DFT results

With HSE06 hybrid DFT, we obtain for the (11-20) face of SrTiO3 (space group R-3) (thickness t = 10.7 Å) a γ_surf of 0.55 J/m².